Computed values

compound	space group	theory	relative energy vs. the P6322 polymorph [meV atom⁻¹]
silicon disulfide	No. 194	RPA@r2SCAN	264.9